Q: What does HSE06 on r2SCAN geometries give for a Ga atom (bonded to 4 O at 1.80 to 1.95 Å) in amorphous InGaZnO4 (cooled at 270 K/ps) (defect-free, quenched sample 4) (remark: such values missed their lab check; a learned potential made the glass)?
A: The nuclear quadrupole coupling constant C_Q of ⁷¹Ga is 27.4 MHz.